DFT results

crystal & space group & case & functional & result \\
\hline
Al$_{2}$RhRu$_{2}$Ti & No. 65 & +2.4% [010] uniaxial strain & DFT-HSE06 & volume 13.6 Å³ per atom \\
Cd5S3Se2 & I-4m2 & -2% uniaxial strain along [001] & DFT-PBEsol & energy relative to the unstrained cell 0.820 meV/atom; uniaxial stress, positive in tension -0.491 GPa \\